cubic Laves phase Al2La (space group Fd-3m, cubic) was studied in SevenNet-0 (machine-learned potential), where its bulk modulus equals 66 GPa. When it is measured, the bulk modulus is 69 GPa. tetragonal CoMnZn2 (space group P4/mmm, tetragonal) was studied in DFT (PBEsol), where its bulk modulus equals 144 GPa. Within PET-MAD-S 1.6 (machine-learned potential), CuInSeS (space group Pmm2) (3 + 3 superlattice) is found to have a bulk modulus of 64 GPa. Within SevenNet-0+D3(BJ) (machine-learned potential), triclinic AgAuLa2O4 (space group P-1, triclinic) (periodic 1/1 multilayer) is found to have a bulk modulus of 96 GPa. orthorhombic Cu3Ni3Rh2 (space group Pmmn, orthorhombic) (periodic 2/2 multilayer) was studied in PET-OMat-S (machine-learned potential), where its bulk modulus equals 180 GPa. Within MACE-MPA-0 (machine-learned potential), monoclinic AgAuCu4 (space group C2/m, monoclinic) (periodic 2/2 multilayer) is found to have a bulk modulus of 121 GPa. orthorhombic CoHfNiZr (space group Amm2, orthorhombic) was studied in SevenNet-0 (machine-learned potential), where its bulk modulus equals 136 GPa. Within PET-MAD-S 1.6 (machine-learned potential), monoclinic AlCu2GaN2Sr2 (space group P21/m, monoclinic) (periodic 2/2 multilayer) is found to have a bulk modulus of 81 GPa. Within PET-OMat-S (machine-learned potential), monoclinic HfNb4Ti (space group C2/m, monoclinic) (periodic 2/2 multilayer) is found to have a bulk modulus of 133 GPa. hexagonal GaTiZn (space group P63/mmc, hexagonal) was studied in HSE06 hybrid DFT, where its bulk modulus equals 121 GPa. tetragonal FeGaMn2 (space group P4/mmm, tetragonal) was studied in PET-OMat-S (machine-learned potential) (remark: doubtful: it relaxed to a cell whose proportions differ from the given one's by over 8%), where its bulk modulus equals 138 GPa. cubic CdInZr6 (space group F4132, cubic) (periodic 2/2 multilayer) was studied in PET-OMAD-S (machine-learned potential), where its bulk modulus equals 97 GPa.